Cd4SeSPo2 [I-4]
functional: WC
remark: doubtful: it includes the strain energy of another functional's geometry
mixing enthalpy with respect to I-42d Cd2SPo and I-42d Cd2SePo: 0.554 meV atom⁻¹